{"formula": "a-Ta18.5Ti8.5Hf3.3O69.7", "xc": "r2SCAN+rVV10", "remark": "a learned potential made the glass", "density [g/cm³]": 6.87}